[r2SCAN+rVV10] tetragonal ScVO4(100)/tetragonal LuVO4(100) stack: work of separation = 1.71 J m⁻², shortest interfacial contact distance = 2.13 Å, interfacial dipole energy = 0.235 eV
[r2SCAN+rVV10] cubic PbS(110)/rhombohedral LaAlO3(11-20) stack: work of separation = 0.759 J m⁻², shortest interfacial contact distance = 2.34 Å, interfacial dipole energy = -0.469 eV
[r2SCAN+rVV10] cubic RbH(100)/cubic CsF(100) stack: work of separation = 0.403 J m⁻², shortest interfacial contact distance = 2.88 Å, interfacial dipole energy = 0.532 eV
[r2SCAN+rVV10] R-3m CdCN2(01-12) on I-4 ZnGa2S4(100): work of separation = 0.230 J m⁻², shortest interfacial contact distance = 2.90 Å, interfacial dipole energy = 0.404 eV
[r2SCAN+rVV10] cubic ThN(100)/hexagonal Zr5Al3C(10-10) stack: work of separation = 2.09 J m⁻², shortest interfacial contact distance = 2.06 Å, ΔΦ (film relative to the substrate) = -2.21 eV
[r2SCAN+rVV10] cubic CaO(100)/tetragonal PtS(001) stack, coincidence cell 2: work of separation = 0.388 J m⁻², shortest interfacial contact distance = 3.13 Å, interfacial dipole energy = -0.940 eV
[r2SCAN+rVV10] cubic CdS(110)/cubic PbS(100) stack, coincidence cell 3: work of separation = 0.393 J m⁻², shortest interfacial contact distance = 2.73 Å, interfacial dipole energy = 1.24 eV
[r2SCAN+rVV10] orthorhombic ThS2(001)/orthorhombic Sr3P4(010) stack: work of separation = 1.10 J m⁻², shortest interfacial contact distance = 2.81 Å, interfacial dipole energy = 0.865 eV
[r2SCAN+rVV10] α-Li2O(111)/tetragonal KGa3(110) stack: work of separation = 0.413 J m⁻², shortest interfacial contact distance = 2.03 Å, interfacial dipole energy = -1.21 eV
[r2SCAN+rVV10] Cmce LaOS(110) on R-3m KTbS2(0001), fit 2: work of separation = 0.823 J m⁻², shortest interfacial contact distance = 2.56 Å, interfacial dipole energy = 1.94 eV
[r2SCAN+rVV10] tetragonal MoO2(101)/face-centered cubic Au(111) stack: work of separation = 1.29 J m⁻², shortest interfacial contact distance = 2.59 Å
[r2SCAN+rVV10] orthorhombic Sb2Se3(100)/tetragonal Hg2GeSe4(001) stack: work of separation = 0.274 J m⁻², shortest interfacial contact distance = 2.94 Å, interfacial dipole energy = -0.361 eV